First-principles data

## CoFe$_{4}$ in No. 69, [100], [010] shear strain component = +6.75%
DFT-PBEsol results
remark: doubtful
density of states within about 0.2 eV of the Fermi energy: 0.951 states/eV per atom